{"formula": "solid La(C12H19)3 (C12H19 has SMILES Cc1c(C)c(C)[c-](C(C)C)c1C)", "case": "molecular crystal, space group C2/c, 4 formula units per primitive cell", "xc": "rev-vdW-DF2", "remark": "this method missed its lab check on differences between like compounds; this functional's sublimation energies depend on the pseudopotentials", "static-lattice sublimation energy [kJ mol⁻¹]": 180.7, "ΔH_subl at 298 K (est., static energy less 2RT) [kJ mol⁻¹]": 175.8, "negative of the intermolecular lattice energy [kJ mol⁻¹]": 189.6, "energy change upon gas-phase geometry optimization of a molecule extracted from the crystal [kJ mol⁻¹]": -8.9}
{"formula": "(101)-oriented alpha-cristobalite SiO2 with 4.9 Q3 Si-OH surface sites per nm²", "case": "band of the umbrella of CH3 bonded to N (mixed with the antisymmetric deformation of CH3 bonded to N; 6 modes per cell) at the reacting site after the step Zr-O-H* + Hf(NMe2)4 → Zr-O-Hf(NMe2)3* + HNMe2 (earlier: ZrCl4 binds at O-H and loses Cl as HCl, then H2O replaces the grafted group's Cl with OH, releasing HCl (three times)), cell area 1.6 nm²", "xc": "rev-vdW-DF2", "remark": "such values missed their lab check in r2SCAN+rVV10; the product may have lower forms", "intensity-weighted centroid of the harmonic frequencies [cm-1]": 1411}
{"formula": "WBr5* → WBr4* + Br* on I-precovered, Si-terminated tetragonal WSi2(112) (5.6 I/nm²)", "case": "surface cell area 1.24 nm²", "xc": "r2SCAN+rVV10//rev-vdW-DF2", "remark": "the same calculation in rev-vdW-DF2 missed its lab check on clean surfaces' barriers; the layer has a lower arrangement that the search missed; the surface itself rearranges; the layer rearranges into a higher form than its reference, and a lower one may exist; may include a further rebuilding of the surface; any barrier to entering the layer is left out", "ETS relative to the gas-phase reactant [eV]": -0.41}
{"formula": "Ru(0001), with a quarter layer of O in hcp hollows (2×2)", "case": "W atom (bonded to 5 Cl, and to O of the surface) of intact adsorbed WCl5, coverage 0.99 per nm²", "xc": "PBEsol ΔSCF on r2SCAN+rVV10 geometries", "remark": "not checked against measurements; about the mean of a spin-split line; less sure for a transition metal in a compound", "shift in W 4f7/2 core ionisation energy (binding energy plus adsorbate-free surface work function) relative to tungsten attached to 6 F in WF6 gas [eV]": -7.54}